{"formula": "MgZrNi2", "sg": "Fm-3m, #225", "case": "+2.25% shear deformation between [001] and [110]", "xc": "PET-MAD-S 1.6 (machine-learned potential)", "min. optical phonon freq. at Γ (imag. as negative) [1/cm]": 88.91}
{"formula": "RaAuOF", "sg": "P4/nmm, #129", "xc": "DFT-r2SCAN", "min. optical phonon freq. at Γ (imag. as negative) [1/cm]": -218.7}
{"formula": "ZrRuRhGa", "sg": "F-43m, #216", "case": "+3.38% shear deformation between [110] and [001]", "xc": "DFT-PBEsol", "min. optical phonon freq. at Γ (imag. as negative) [1/cm]": 169.4}
{"formula": "Ag2HgGeTe4", "sg": "I-4", "case": "+1.5% biaxial strain in the (001) plane, other dimensions held", "xc": "MACE-MPA-0 (machine-learned potential)", "min. optical phonon freq. at Γ (imag. as negative) [1/cm]": 28.58}
{"formula": "TiMo7", "sg": "P4/mmm, #123", "xc": "PET-OMat-S (machine-learned potential)", "min. optical phonon freq. at Γ (imag. as negative) [1/cm]": 144.9}
{"formula": "ordered Zr0.5Ti0.5Te2", "sg": "P2/m, #10", "case": "+1.8% shear deformation between [010] and [100]", "xc": "HSE06+D3(BJ)", "min. optical phonon freq. at Γ (imag. as negative) [1/cm]": 66.23}
{"formula": "Sn2PbSi", "sg": "P-6m2", "xc": "HSEsol", "min. optical phonon freq. at Γ (imag. as negative) [1/cm]": 21.70}
{"formula": "Ba2Sr2As2O", "sg": "I4/mmm, #139", "xc": "DFT-r2SCAN", "min. optical phonon freq. at Γ (imag. as negative) [1/cm]": 60.66}
{"formula": "MnFe2Si", "sg": "Fm-3m", "case": "-1.5% uniaxial strain along [001]", "xc": "DFT-HSE06", "remark": "doubtful", "min. optical phonon freq. at Γ (imag. as negative) [1/cm]": 149.8}
{"formula": "RbYSTe", "sg": "R3m, #160", "case": "lattice fixed to that of CsYSTe", "xc": "HISS", "min. optical phonon freq. at Γ (imag. as negative) [1/cm]": 54.45}
{"formula": "InAl3As2Sb2", "sg": "R3m, #160", "case": "under an applied pressure of 3 GPa", "xc": "DFT-HSE06", "min. optical phonon freq. at Γ (imag. as negative) [1/cm]": 41.13}
{"formula": "KInS", "sg": "P21/m", "case": "+3% biaxial strain in the (001) plane, other dimensions held", "xc": "DFT-PBEsol", "min. optical phonon freq. at Γ (imag. as negative) [1/cm]": 47.71, "orientationally averaged electronic relative permittivity εr,∞": 6.809, "direction-averaged n(0)": 2.610}
{"formula": "Hg4Zn3Se2Te5", "sg": "R3m, #160", "case": "(11-20) plane strained biaxially by +2.4%", "xc": "Stillinger-Weber (force field)", "min. optical phonon freq. at Γ (imag. as negative) [1/cm]": 19.26}
{"formula": "NiRhAl2", "sg": "R3m, #160", "xc": "DFT-HSE06", "min. optical phonon freq. at Γ (imag. as negative) [1/cm]": 84.54}
{"formula": "2H-CuAlO2", "sg": "P63/mmc", "case": "at 12 GPa", "measured": "CuAlO2 (delafossite, R-3m) at ambient pressure: thermal conductivity = 3.5 W/(m K) (298 K, bulk material)", "xc": "DFT-r2SCAN", "min. optical phonon freq. at Γ (imag. as negative) [1/cm]": 68.07, "direction-averaged lattice contribution to the thermal conductivity at 300 K [W m-1 K-1]": 94.11, "κL perpendicular to c at 300 K [W m-1 K-1]": 90.59, "lattice thermal conductivity in the c direction at 300 K [W m-1 K-1]": 101.1, "average κL at 300 K (isotopically pure) [W m-1 K-1]": 95.86}
{"formula": "M-YTaO4", "case": "under an applied pressure of 1.5 GPa", "xc": "DFT-r2SCAN", "min. optical phonon freq. at Γ (imag. as negative) [1/cm]": 116.4}